Relaxed structures from a DFT study of In on P's site near the interface of pseudomorphic In0.5Ga0.5As on InP(001)

They can include metastable forms and reference structures, such as a clean host or a free molecule. Learned potentials proposed many of the starting structures, and made any amorphous part.

A periodic cell (As56Ga24In73P39, charge -2), relaxed in r2SCAN:
192
Lattice="11.8138 0 0 0 11.8138 0 0 0 35.5036" pbc="T T T"
As 4.379 1.571 0.79
As 10.274 1.576 0.79
As 7.443 4.329 0.79
As 1.541 4.354 0.793
As 4.356 7.473 0.794
As 10.298 7.487 0.794
As 1.526 10.225 0.794
As 7.438 10.249 0.789
In 5.91 0.004 2.218
In 11.812 0.001 2.204
Ga 2.957 2.957 2.247
In 0.009 5.917 2.223
In 5.906 5.907 2.204
Ga 8.863 8.864 2.247
Ga 8.857 2.951 2.258
Ga 2.943 8.851 2.262
As 1.603 1.458 3.695
As 7.509 1.458 3.712
As 4.307 4.451 3.702
As 10.213 4.452 3.7
As 1.602 7.365 3.723
As 7.51 7.365 3.695
As 4.303 10.356 3.7
As 10.212 10.36 3.701
In 0.001 2.954 5.138
In 5.906 2.956 5.144
In 5.908 8.86 5.138
In 11.81 8.866 5.147
Ga 2.953 0.001 5.169
Ga 8.862 0 5.175
Ga 2.958 5.904 5.179
Ga 8.861 5.908 5.168
As 4.318 1.479 6.623
As 10.228 1.48 6.624
As 1.589 4.425 6.626
As 7.497 4.43 6.624
As 4.322 7.386 6.626
As 10.224 7.386 6.625
As 1.59 10.338 6.625
As 7.496 10.333 6.624
In 0.001 0.001 8.094
In 5.908 0 8.091
Ga 2.954 2.952 8.077
Ga 8.862 2.954 8.076
In 0.001 5.907 8.092
In 5.909 5.907 8.094
Ga 2.955 8.861 8.076
Ga 8.86 8.86 8.077
As 1.598 1.484 9.547
As 7.505 1.485 9.547
As 4.312 4.422 9.546
As 10.219 4.423 9.547
As 1.598 7.391 9.547
As 7.505 7.391 9.547
As 4.312 10.33 9.547
As 10.218 10.329 9.546
Ga 2.954 0.001 11
Ga 8.862 -0.001 11.001
In 0.002 2.953 11.02
In 5.908 2.953 11.022
Ga 2.955 5.906 11.001
Ga 8.861 5.907 11
In 0.001 8.861 11.022
In 5.909 8.86 11.019
As 4.318 1.459 12.47
As 10.228 1.458 12.469
As 1.59 4.445 12.468
As 7.497 4.449 12.469
As 4.322 7.365 12.467
As 10.224 7.366 12.469
As 1.59 10.357 12.468
As 7.497 10.353 12.469
Ga 2.954 2.952 13.908
Ga 8.863 2.954 13.902
Ga 2.957 8.863 13.898
Ga 8.861 8.859 13.908
In 0.002 0.001 13.975
In 5.909 5.907 13.975
In 11.811 5.902 13.967
In 5.906 11.811 13.97
As 1.603 1.512 15.398
As 7.509 1.512 15.382
As 4.304 4.396 15.392
As 10.213 4.392 15.392
As 1.602 7.419 15.373
As 7.51 7.419 15.398
As 4.307 10.3 15.391
As 10.213 10.3 15.392
Ga 8.858 0.003 16.816
Ga 2.946 5.914 16.813
Ga 8.864 5.904 16.828
Ga 2.956 11.81 16.828
In 0 2.954 16.912
In 5.91 2.95 16.897
In 0.008 8.852 16.893
In 5.906 8.86 16.911
As 4.37 1.374 18.302
As 10.264 1.37 18.302
As 7.449 4.528 18.303
As 1.539 4.551 18.3
As 4.346 7.284 18.3
As 10.287 7.274 18.3
As 1.549 10.424 18.3
As 7.453 10.447 18.302
In 5.909 0.001 19.929
In 2.959 2.972 19.854
In 8.858 2.951 19.878
In 0.004 5.91 19.946
In 5.887 5.9 19.907
In 2.95 8.856 19.896
In 8.879 8.866 19.854
In 11.807 11.793 19.907
P 1.467 1.502 21.294
P 7.373 7.411 21.294
P 7.377 1.5 21.372
P 4.435 4.406 21.362
P 10.338 4.402 21.364
P 1.47 7.407 21.392
P 4.441 10.318 21.365
P 10.346 10.308 21.363
In 2.941 0.038 22.8
In 0.007 2.916 22.843
In 8.82 5.918 22.798
In 5.942 8.852 22.845
In 8.865 11.808 22.846
In 5.902 2.957 22.889
In 2.959 5.9 22.873
In 11.809 8.864 22.915
P 4.422 1.465 24.322
P 10.331 1.47 24.322
P 1.468 4.378 24.28
P 7.392 4.44 24.321
P 4.481 7.388 24.282
P 10.269 7.361 24.279
P 7.387 10.344 24.323
P 1.495 10.405 24.28
In 5.919 0.013 25.823
In 8.846 2.94 25.823
In 2.955 2.962 25.821
In 5.898 5.904 25.821
In 11.775 5.872 25.761
In 2.985 8.897 25.765
In 8.869 8.863 25.822
In 11.811 11.805 25.823
P 1.474 1.478 27.298
P 7.381 1.476 27.293
P 4.491 4.37 27.306
P 10.303 4.397 27.279
In 1.47 7.382 27.324
P 7.381 7.384 27.298
P 4.464 10.372 27.281
P 10.28 10.396 27.309
In 8.834 0.026 28.79
In 5.933 2.927 28.789
In 0.003 2.975 28.773
In 3.014 5.846 28.822
In 8.879 5.912 28.774
In 5.887 8.858 28.774
In 11.752 8.921 28.827
In 2.95 11.796 28.775
P 4.419 1.479 30.271
P 10.334 1.495 30.27
P 1.504 4.365 30.317
P 7.396 4.427 30.27
P 4.482 7.371 30.317
P 10.27 7.415 30.319
P 7.38 10.326 30.271
P 1.46 10.39 30.318
In 0.001 5.911 31.679
In 2.952 8.862 31.721
In 5.898 11.807 31.714
In 0.007 0.047 31.757
In 2.94 2.909 31.798
In 8.868 2.964 31.755
In 5.95 5.917 31.755
In 8.812 8.85 31.799
P 7.377 1.455 33.221
P 4.443 4.446 33.226
P 10.351 4.465 33.23
P 1.47 7.362 33.208
P 4.428 10.356 33.231
P 10.333 10.37 33.227
P 1.467 1.452 33.307
P 7.374 7.357 33.307
In 0 8.863 34.649
In 8.857 0.005 34.721
In 5.909 2.953 34.668
In 11.808 2.979 34.692
In 2.953 5.909 34.701
In 8.883 5.903 34.747
In 5.883 8.867 34.693
In 2.958 11.793 34.747

A periodic cell (As56Ga24In73P39, charge -1, net moment 1 μB), relaxed in r2SCAN:
192
Lattice="11.8138 0 0 0 11.8138 0 0 0 35.5036" pbc="T T T"
As 4.382 1.573 0.795
As 10.275 1.57 0.795
As 1.54 4.348 0.795
As 7.44 4.328 0.796
As 4.363 7.473 0.795
As 10.296 7.483 0.797
As 1.53 10.228 0.797
As 7.444 10.249 0.794
In 5.912 0.002 2.227
In 0.009 5.913 2.23
In 5.906 5.905 2.217
In 0 11.812 2.217
Ga 8.858 2.949 2.265
Ga 2.958 2.956 2.257
Ga 2.948 8.852 2.268
Ga 8.865 8.863 2.257
As 1.604 1.458 3.699
As 7.51 1.458 3.713
As 10.213 4.449 3.702
As 4.306 4.45 3.706
As 1.604 7.365 3.721
As 7.511 7.365 3.699
As 4.305 10.354 3.702
As 10.213 10.357 3.706
In 0.002 2.953 5.145
In 5.908 8.86 5.145
Ga 2.954 0 5.174
Ga 8.863 -0.001 5.181
In 5.907 2.955 5.151
Ga 2.957 5.905 5.184
Ga 8.861 5.907 5.174
In 11.812 8.863 5.154
As 4.318 1.478 6.626
As 10.228 1.479 6.627
As 1.588 4.427 6.628
As 7.497 4.43 6.626
As 4.322 7.386 6.628
As 10.224 7.384 6.627
As 1.59 10.338 6.627
As 7.496 10.334 6.626
In 0.001 0.001 8.098
In 5.907 0 8.096
Ga 2.954 2.953 8.08
Ga 8.861 2.954 8.079
In 0 5.907 8.097
In 5.909 5.907 8.098
Ga 2.955 8.862 8.08
Ga 8.86 8.86 8.08
As 1.597 1.485 9.548
As 7.504 1.485 9.548
As 4.311 4.422 9.548
As 10.217 4.423 9.549
As 1.597 7.392 9.548
As 7.504 7.392 9.548
As 4.311 10.33 9.549
As 10.217 10.329 9.548
Ga 2.953 0.002 11.001
Ga 8.861 0 11.002
In 0 2.953 11.021
In 5.907 2.954 11.022
Ga 2.954 5.907 11.002
Ga 8.86 5.908 11.001
In 0 8.861 11.023
In 5.908 8.861 11.021
As 4.317 1.461 12.471
As 10.226 1.459 12.47
As 1.589 4.447 12.469
As 7.495 4.45 12.47
As 4.321 7.367 12.469
As 10.223 7.367 12.47
As 1.588 10.358 12.469
As 7.496 10.354 12.47
Ga 2.952 2.954 13.906
Ga 8.861 2.955 13.9
Ga 2.956 8.864 13.898
Ga 8.86 8.861 13.906
In 0.001 0.002 13.973
In 5.905 0 13.967
In 5.907 5.909 13.973
In 11.81 5.904 13.966
As 1.602 1.513 15.398
As 7.508 1.513 15.383
As 4.302 4.399 15.393
As 10.21 4.394 15.392
As 1.6 7.421 15.375
As 7.509 7.42 15.398
As 4.305 10.303 15.391
As 10.213 10.302 15.393
Ga 2.955 0 16.823
Ga 8.857 0.004 16.813
Ga 2.944 5.917 16.811
Ga 8.861 5.905 16.824
In 5.908 2.953 16.892
In 11.812 2.956 16.905
In 0.007 8.855 16.891
In 5.905 8.863 16.905
As 4.368 1.378 18.302
As 10.264 1.372 18.302
As 7.446 4.53 18.303
As 1.536 4.551 18.299
As 4.346 7.289 18.299
As 10.284 7.276 18.3
As 1.549 10.427 18.3
As 7.452 10.448 18.301
In 2.956 2.975 19.847
In 8.877 8.866 19.847
In 5.91 0.006 19.92
In 8.855 2.95 19.869
In 5.885 5.904 19.9
In 11.812 5.908 19.939
In 2.952 8.863 19.889
In 11.808 11.797 19.9
P 1.466 1.508 21.299
P 7.37 7.413 21.298
P 7.376 1.502 21.374
P 4.431 4.411 21.361
P 10.331 4.4 21.365
P 1.469 7.409 21.383
P 4.444 10.326 21.366
P 10.346 10.31 21.36
In 2.95 0.05 22.791
In 11.812 2.915 22.838
In 8.81 5.911 22.79
In 5.947 8.863 22.838
In 8.866 11.808 22.834
In 5.899 2.962 22.877
In 2.954 5.907 22.856
In 11.811 8.864 22.896
P 4.421 1.481 24.329
P 10.329 1.461 24.329
P 1.461 4.386 24.275
P 7.378 4.442 24.329
P 4.477 7.396 24.275
P 10.267 7.36 24.265
P 7.397 10.348 24.329
P 1.499 10.408 24.266
In 11.74 5.851 25.737
In 3.011 8.934 25.738
In 5.927 0.025 25.81
In 8.837 2.934 25.81
In 2.941 2.973 25.814
In 5.889 5.92 25.814
In 8.872 8.848 25.81
In 0.012 11.803 25.811
P 1.476 1.478 27.295
P 7.382 1.477 27.303
P 4.42 4.442 27.319
P 10.294 4.386 27.273
In 1.477 7.382 27.262
P 7.381 7.384 27.295
P 10.347 10.329 27.31
P 4.478 10.383 27.275
In 8.861 0 28.781
In 5.905 2.956 28.78
In 11.806 2.963 28.761
In 8.867 5.897 28.76
In 5.899 8.87 28.762
In 2.965 11.809 28.761
In 2.989 5.873 28.958
In 11.765 8.909 28.954
P 4.423 1.484 30.266
P 10.337 1.485 30.263
P 1.471 4.352 30.335
P 7.392 4.425 30.265
P 4.496 7.405 30.336
P 10.267 7.375 30.33
P 7.391 10.324 30.265
P 1.501 10.394 30.329
In 5.91 0 31.713
In 11.807 5.895 31.73
In 0.002 0.043 31.762
In 2.953 2.906 31.808
In 8.863 2.953 31.754
In 5.955 5.906 31.765
In 2.969 8.871 31.772
In 8.818 8.858 31.805
P 7.38 1.453 33.222
P 4.443 4.447 33.23
P 10.337 4.447 33.242
P 1.473 7.36 33.219
P 4.447 10.37 33.243
P 10.339 10.365 33.229
P 1.47 1.448 33.297
P 7.38 7.357 33.298
In 8.86 0.003 34.73
In 5.912 2.95 34.678
In 11.808 2.967 34.703
In 2.956 5.906 34.72
In 0.001 8.861 34.668
In 5.895 8.867 34.703
In 8.878 5.899 34.761
In 2.963 11.798 34.761

A periodic cell (As56Ga24In73P39), relaxed in r2SCAN:
192
Lattice="11.8138 0 0 0 11.8138 0 0 0 35.5036" pbc="T T T"
As 4.384 1.575 0.801
As 10.274 1.562 0.8
As 1.537 4.343 0.797
As 7.435 4.326 0.801
As 4.366 7.473 0.797
As 10.293 7.478 0.799
As 1.532 10.231 0.799
As 7.448 10.248 0.799
In 5.912 0.001 2.236
In 0.007 5.91 2.239
In 5.904 5.905 2.23
In 0.001 11.808 2.23
Ga 8.857 2.946 2.273
Ga 2.956 2.956 2.267
Ga 2.949 8.852 2.274
Ga 8.866 8.86 2.267
As 1.604 1.458 3.702
As 7.51 1.457 3.716
As 4.304 4.449 3.71
As 10.212 4.446 3.704
As 1.604 7.364 3.72
As 7.51 7.365 3.702
As 4.304 10.352 3.704
As 10.214 10.353 3.711
Ga 2.954 -0.001 5.179
In 0.001 2.952 5.152
In 5.906 2.954 5.157
Ga 2.955 5.905 5.189
Ga 8.861 5.905 5.179
In 0 8.86 5.161
In 5.908 8.859 5.152
Ga 8.863 11.811 5.186
As 4.318 1.476 6.627
As 10.227 1.477 6.628
As 1.587 4.427 6.629
As 7.496 4.43 6.627
As 4.321 7.385 6.629
As 10.224 7.382 6.628
As 1.591 10.338 6.628
As 7.495 10.334 6.628
In 0.001 0 8.1
In 5.907 0 8.099
Ga 2.953 2.952 8.082
Ga 8.861 2.953 8.081
In 0 5.905 8.101
In 5.908 5.907 8.1
Ga 2.955 8.861 8.082
Ga 8.86 8.859 8.081
As 1.597 1.485 9.548
As 7.503 1.485 9.548
As 4.31 4.421 9.547
As 10.216 4.421 9.549
As 1.597 7.392 9.548
As 7.504 7.392 9.548
As 4.311 10.33 9.549
As 10.217 10.328 9.547
Ga 2.953 0.002 11
Ga 8.861 -0.001 11.001
In 0 2.952 11.02
In 5.906 2.954 11.021
Ga 2.953 5.907 11.001
Ga 8.859 5.907 11.001
In -0.001 8.861 11.021
In 5.908 8.861 11.02
As 4.316 1.461 12.47
As 10.226 1.459 12.469
As 1.588 4.446 12.468
As 7.494 4.449 12.469
As 4.319 7.367 12.467
As 10.222 7.367 12.468
As 1.588 10.357 12.467
As 7.496 10.354 12.469
Ga 2.951 2.955 13.902
Ga 8.86 2.954 13.896
Ga 2.955 8.864 13.894
Ga 8.86 8.86 13.902
In 0 0.001 13.968
In 5.905 0 13.963
In 5.906 5.909 13.968
In 11.809 5.904 13.961
As 1.601 1.513 15.394
As 7.508 1.512 15.382
As 4.3 4.4 15.391
As 10.209 4.394 15.389
As 1.6 7.42 15.373
As 7.508 7.419 15.394
As 4.304 10.304 15.388
As 10.213 10.301 15.391
Ga 2.955 0 16.816
Ga 8.858 0.003 16.806
Ga 2.943 5.918 16.805
Ga 8.859 5.905 16.816
In 5.906 2.954 16.883
In 11.81 2.955 16.895
In 0.006 8.854 16.885
In 5.904 8.864 16.895
As 4.367 1.38 18.299
As 10.263 1.372 18.298
As 7.443 4.529 18.299
As 1.532 4.55 18.295
As 4.346 7.291 18.296
As 10.282 7.274 18.297
As 1.549 10.428 18.297
As 7.451 10.447 18.297
In 2.954 2.976 19.835
In 8.876 8.864 19.836
In 5.913 0.009 19.907
In 8.851 2.947 19.855
In 5.883 5.906 19.888
In 11.806 5.904 19.929
In 2.956 8.867 19.878
In 11.809 11.798 19.89
P 1.464 1.509 21.298
P 7.369 7.413 21.297
P 7.375 1.502 21.374
P 4.429 4.413 21.357
P 10.324 4.393 21.362
P 1.468 7.409 21.37
P 4.449 10.332 21.363
P 10.346 10.309 21.355
In 2.96 0.061 22.777
In 11.801 2.906 22.827
In 2.949 5.91 22.835
In 8.799 5.9 22.776
In 5.954 8.873 22.827
In 8.868 11.806 22.819
In 5.895 2.964 22.863
In -0.001 8.861 22.874
P 10.265 7.353 24.247
P 1.504 10.41 24.247
P 10.327 1.448 24.335
P 4.421 1.494 24.335
P 1.453 4.388 24.261
P 7.364 4.441 24.335
P 4.474 7.403 24.261
P 7.409 10.348 24.335
In 11.703 5.821 25.709
In 3.042 8.971 25.708
In 5.937 0.035 25.797
In 8.826 2.924 25.797
In 2.924 2.981 25.802
In 5.878 5.935 25.803
In 8.877 8.83 25.797
In 0.03 11.796 25.798
In 1.48 7.38 27.175
P 1.475 1.478 27.29
P 7.381 1.477 27.313
P 10.281 4.373 27.268
P 4.339 4.521 27.323
P 7.38 7.383 27.29
P 10.428 10.247 27.31
P 4.49 10.395 27.269
In 2.976 0.007 28.745
In 11.796 2.951 28.748
In 8.853 5.884 28.744
In 5.909 8.878 28.748
In 5.874 2.984 28.774
In 8.889 11.783 28.774
In 2.959 5.901 29.079
In 11.778 8.893 29.083
P 4.42 1.49 30.26
P 10.339 1.475 30.255
P 1.437 4.341 30.349
P 7.383 4.424 30.258
P 10.258 7.335 30.342
P 4.505 7.438 30.35
P 7.399 10.32 30.257
P 1.538 10.399 30.341
In 5.918 0.006 31.71
In 11.809 0.042 31.771
In 2.961 2.904 31.818
In 8.854 2.942 31.75
In 5.955 5.897 31.775
In 11.794 5.878 31.778
In 2.983 8.88 31.822
In 8.816 8.863 31.815
P 7.38 1.451 33.222
P 4.44 4.448 33.233
P 1.472 7.358 33.229
P 10.342 10.36 33.23
P 1.472 1.445 33.291
P 10.319 4.426 33.253
P 7.381 7.355 33.291
P 4.465 10.386 33.254
In 8.859 0.001 34.739
In 5.912 2.948 34.686
In 11.806 2.957 34.716
In 2.956 5.904 34.739
In 0.001 8.859 34.685
In 5.903 8.867 34.716
In 8.871 5.894 34.775
In 2.966 11.803 34.774

A periodic cell (As56Ga24In73P39, charge +1, net moment 1 μB), relaxed in r2SCAN:
192
Lattice="11.8138 0 0 0 11.8138 0 0 0 35.5036" pbc="T T T"
As 10.278 1.549 0.79
As 4.38 1.554 0.789
As 1.533 4.319 0.787
As 7.437 4.315 0.794
As 4.371 7.46 0.792
As 10.287 7.461 0.794
As 1.532 10.217 0.799
As 7.443 10.232 0.786
In 0.005 5.89 2.235
In 5.908 5.893 2.232
In 0.002 11.799 2.233
In 5.912 11.801 2.233
Ga 2.956 2.938 2.264
Ga 8.86 2.936 2.269
Ga 2.954 8.84 2.274
Ga 8.862 8.848 2.265
As 1.604 1.449 3.701
As 7.51 1.447 3.707
As 4.304 4.435 3.702
As 10.212 4.434 3.702
As 1.603 7.351 3.71
As 7.51 7.356 3.701
As 4.306 10.342 3.702
As 10.211 10.342 3.703
In 0.003 2.944 5.155
In 5.908 2.945 5.156
Ga 2.956 5.895 5.185
Ga 8.862 5.898 5.18
In 0.001 8.851 5.156
In 5.909 8.851 5.155
Ga 2.956 11.805 5.18
Ga 8.863 11.804 5.183
As 4.318 1.471 6.625
As 10.226 1.47 6.626
As 1.588 4.423 6.627
As 7.496 4.424 6.625
As 4.319 7.377 6.626
As 10.225 7.377 6.625
As 1.589 10.331 6.625
As 7.496 10.33 6.626
Ga 2.955 2.95 8.082
Ga 8.862 2.95 8.08
In 0.002 5.904 8.1
In 5.909 5.904 8.1
Ga 2.955 8.857 8.081
Ga 8.862 8.857 8.081
In 0.003 11.81 8.1
In 5.909 11.811 8.1
As 1.597 1.485 9.548
As 7.504 1.485 9.549
As 4.31 4.421 9.549
As 10.217 4.421 9.548
As 1.597 7.392 9.549
As 7.504 7.392 9.548
As 4.31 10.329 9.548
As 10.217 10.328 9.548
Ga 2.955 0.004 11
Ga 8.862 0.002 11.001
In 0.002 2.956 11.02
In 5.909 2.956 11.021
Ga 2.955 5.91 11.002
Ga 8.861 5.909 11
In 0.002 8.863 11.022
In 5.91 8.863 11.02
As 4.317 1.466 12.472
As 10.226 1.465 12.471
As 1.588 4.452 12.472
As 7.495 4.453 12.471
As 4.319 7.374 12.47
As 10.224 7.372 12.471
As 1.589 10.361 12.47
As 7.496 10.359 12.472
Ga 2.954 2.962 13.901
Ga 8.862 2.962 13.898
Ga 2.956 8.872 13.897
Ga 8.861 8.868 13.901
In 0.003 0.009 13.966
In 5.908 0.008 13.964
In -0.001 5.914 13.965
In 5.909 5.916 13.965
As 1.602 1.522 15.396
As 7.509 1.522 15.39
As 4.303 4.41 15.393
As 10.209 4.405 15.395
As 1.602 7.433 15.385
As 7.509 7.428 15.396
As 4.305 10.316 15.395
As 10.213 10.314 15.393
Ga 2.956 0.015 16.818
Ga 8.861 0.014 16.81
Ga 2.95 5.928 16.806
Ga 8.86 5.918 16.817
In 0 2.966 16.893
In 5.909 2.967 16.886
In 0.005 8.874 16.888
In 5.908 8.874 16.892
As 4.366 1.397 18.308
As 10.268 1.387 18.307
As 7.445 4.545 18.31
As 1.536 4.562 18.297
As 4.356 7.302 18.303
As 10.279 7.293 18.302
As 1.544 10.454 18.309
As 7.454 10.457 18.304
In 2.957 2.997 19.839
In 8.876 8.88 19.843
In -0.001 0.015 19.906
In 5.914 0.022 19.902
In 8.857 2.966 19.857
In 5.893 5.923 19.901
In 11.812 5.924 19.916
In 2.955 8.881 19.863
P 1.465 1.55 21.331
P 7.377 7.429 21.33
P 7.377 1.519 21.372
P 4.423 4.438 21.375
P 10.336 4.422 21.367
P 1.471 7.425 21.37
P 4.443 10.343 21.358
P 10.354 10.321 21.367
In 8.871 0.01 22.805
In 2.962 0.07 22.769
In 2.95 5.946 22.84
In 8.824 5.917 22.789
In 5.929 8.886 22.831
In 5.899 2.98 22.853
In 11.809 2.968 22.854
In 0.016 8.876 22.874
P 4.422 1.503 24.32
P 10.329 1.479 24.321
P 1.464 4.462 24.338
P 7.373 4.457 24.327
P 4.452 7.425 24.303
P 10.296 7.38 24.293
P 1.508 10.423 24.262
P 7.397 10.367 24.314
In 3.063 9.048 25.75
In 0.032 0.026 25.775
In 5.939 0.052 25.776
In 8.815 2.926 25.778
In 2.937 2.967 25.802
In 11.608 5.783 25.788
In 5.891 5.938 25.795
In 8.83 8.844 25.78
In 1.555 7.362 27.211
P 10.34 10.337 27.245
P 1.477 1.483 27.291
P 7.383 1.481 27.297
P 10.245 4.335 27.324
P 4.422 4.443 27.295
P 7.376 7.384 27.292
P 4.524 10.428 27.291
In 2.976 0.015 28.747
In 8.844 0 28.787
In 5.902 2.942 28.792
In 11.801 2.923 28.777
In 8.814 5.877 28.764
In 5.907 8.865 28.761
In 3.036 5.752 29.013
In 11.57 9.037 29.02
P 4.424 1.471 30.27
P 10.335 1.453 30.265
P 1.452 4.322 30.345
P 7.38 4.402 30.275
P 10.282 7.322 30.305
P 4.473 7.394 30.303
P 1.525 10.324 30.26
P 7.397 10.306 30.26
In 5.915 11.796 31.724
In 2.967 2.885 31.831
In 8.861 2.928 31.77
In 0.008 5.874 31.771
In 5.933 5.879 31.769
In 2.966 8.83 31.798
In 8.823 8.849 31.813
In 11.812 11.806 31.75
P 7.379 1.433 33.222
P 4.437 4.433 33.237
P 10.333 4.424 33.236
P 1.473 7.343 33.236
P 4.444 10.348 33.225
P 10.348 10.336 33.225
P 1.472 1.404 33.266
P 7.379 7.335 33.266
In 5.914 2.932 34.692
In 11.808 2.932 34.699
In 0.001 8.843 34.697
In 5.9 8.85 34.703
In 8.861 11.798 34.74
In 2.957 5.886 34.751
In 8.871 5.879 34.766
In 2.966 11.774 34.769

A periodic cell (As56Ga24In73P39, charge +4), relaxed in r2SCAN:
192
Lattice="11.8138 0 0 0 11.8138 0 0 0 35.5036" pbc="T T T"
As 4.371 1.571 0.776
As 10.272 1.565 0.778
As 1.525 4.328 0.781
As 7.431 4.328 0.779
As 4.367 7.476 0.785
As 10.272 7.473 0.78
As 1.528 10.236 0.785
As 7.436 10.241 0.776
In 5.904 -0.001 2.213
In 11.809 -0.001 2.216
In 5.904 5.904 2.216
In 11.806 5.902 2.217
Ga 2.949 2.948 2.256
Ga 8.853 2.948 2.256
Ga 2.948 8.857 2.262
Ga 8.853 8.858 2.256
As 1.598 1.454 3.69
As 7.504 1.453 3.691
As 4.298 4.449 3.688
As 10.204 4.447 3.69
As 1.596 7.358 3.691
As 7.505 7.361 3.691
As 4.3 10.357 3.689
As 10.206 10.356 3.688
In 5.902 2.954 5.137
In 11.81 2.953 5.138
In 5.903 8.861 5.138
In 11.808 8.86 5.138
Ga 2.95 -0.001 5.176
Ga 2.949 5.905 5.175
Ga 8.856 5.906 5.176
Ga 8.857 11.812 5.175
As 4.315 1.483 6.612
As 10.222 1.482 6.612
As 1.584 4.424 6.612
As 7.491 4.424 6.612
As 4.315 7.389 6.611
As 10.222 7.389 6.612
As 1.585 10.331 6.611
As 7.492 10.331 6.612
In 5.905 0.002 8.087
In 11.811 0.001 8.087
Ga 2.951 2.955 8.082
Ga 8.857 2.954 8.082
In 5.904 5.908 8.087
In 11.811 5.909 8.087
Ga 2.95 8.861 8.082
Ga 8.858 8.862 8.083
As 1.594 1.48 9.537
As 7.501 1.48 9.537
As 4.309 4.43 9.538
As 10.216 4.43 9.537
As 1.594 7.387 9.538
As 7.501 7.386 9.537
As 4.309 10.337 9.536
As 10.216 10.336 9.538
Ga 2.953 0.004 11.01
Ga 8.86 0.003 11.011
In -0.001 2.956 11.014
In 5.906 2.957 11.015
Ga 2.952 5.91 11.011
Ga 8.859 5.91 11.01
In 0 8.863 11.016
In 5.907 8.864 11.014
As 4.32 1.469 12.465
As 10.227 1.469 12.465
As 1.587 4.443 12.465
As 7.495 4.443 12.464
As 4.321 7.377 12.464
As 10.226 7.375 12.465
As 7.495 10.35 12.465
As 1.589 10.351 12.463
Ga 2.954 2.958 13.917
Ga 8.862 2.958 13.916
Ga 2.957 8.867 13.915
Ga 8.862 8.864 13.917
In 0.002 0.004 13.967
In 5.908 0.004 13.967
In 0 5.91 13.968
In 5.908 5.912 13.966
As 1.603 1.509 15.392
As 7.511 1.508 15.391
As 4.308 4.407 15.39
As 10.213 4.404 15.394
As 1.605 7.418 15.386
As 7.511 7.415 15.392
As 4.309 10.315 15.394
As 10.216 10.313 15.391
Ga 2.958 0.008 16.836
Ga 8.864 0.005 16.833
Ga 2.956 5.916 16.829
Ga 8.862 5.911 16.836
In 0.002 2.956 16.9
In 5.91 2.959 16.894
In 0.006 8.866 16.893
In 5.913 8.867 16.899
As 4.373 1.389 18.31
As 10.278 1.378 18.312
As 1.541 4.54 18.301
As 7.447 4.532 18.311
As 4.37 7.292 18.306
As 10.285 7.287 18.303
As 1.546 10.439 18.307
As 7.457 10.44 18.31
In 5.917 0.011 19.918
In 2.96 2.977 19.864
In 8.862 2.955 19.871
In 0.004 5.911 19.924
In 5.903 5.913 19.922
In 2.962 8.869 19.872
In 8.882 8.867 19.866
In 0.005 11.812 19.924
P 1.476 1.517 21.351
P 7.383 1.505 21.374
P 4.423 4.433 21.381
P 10.346 4.411 21.368
P 1.476 7.412 21.366
P 7.392 7.411 21.351
P 4.447 10.325 21.362
P 10.367 10.302 21.381
In 2.969 0.03 22.797
In 5.902 2.971 22.85
In 2.944 5.936 22.846
In 8.854 5.905 22.812
In 5.936 8.876 22.839
In 8.877 11.81 22.809
In 11.811 2.949 22.855
In 0.029 8.851 22.887
P 4.43 1.488 24.314
P 10.338 1.462 24.318
P 1.463 4.448 24.339
P 7.383 4.444 24.317
P 4.449 7.412 24.314
P 10.338 7.358 24.335
P 1.52 10.369 24.313
P 7.409 10.351 24.314
In 0.035 0.018 25.781
In 5.96 0.054 25.761
In 2.928 2.937 25.783
In 8.812 2.904 25.762
In 11.596 5.695 25.829
In 5.926 5.941 25.781
In 8.843 8.836 25.784
In 3.168 9.075 25.794
P 4.444 4.421 27.243
In 1.495 7.407 27.16
P 10.329 10.349 27.243
P 1.477 1.477 27.29
P 7.384 1.478 27.29
P 10.206 4.298 27.344
P 7.384 7.385 27.29
P 4.563 10.468 27.325
In 2.972 0.033 28.76
In 8.839 0.012 28.794
In 5.918 2.931 28.793
In 11.791 2.903 28.769
In 8.809 5.883 28.771
In 5.941 8.879 28.759
In 3.19 5.635 29.046
In 11.541 9.091 29.044
P 4.418 1.493 30.269
P 10.326 1.463 30.271
P 1.43 4.374 30.29
P 7.367 4.415 30.272
P 10.281 7.338 30.293
P 4.441 7.431 30.265
P 1.521 10.342 30.263
P 7.398 10.323 30.269
In 5.907 0 31.725
In 11.8 0.009 31.756
In 2.959 2.918 31.812
In 8.85 2.943 31.771
In 0.001 5.908 31.771
In 5.916 5.893 31.758
In 2.941 8.847 31.808
In 8.823 8.866 31.813
P 1.464 1.438 33.244
P 7.372 1.447 33.218
P 10.33 4.443 33.219
P 4.422 4.456 33.227
P 1.466 7.355 33.242
P 7.362 7.353 33.245
P 10.344 10.348 33.226
P 4.435 10.362 33.215
In 5.904 2.947 34.678
In 11.798 2.952 34.689
In 8.858 5.892 34.746
In 5.89 8.866 34.693
In 11.806 8.858 34.697
In 2.958 11.798 34.749
In 8.853 11.812 34.734
In 2.95 5.9 34.754
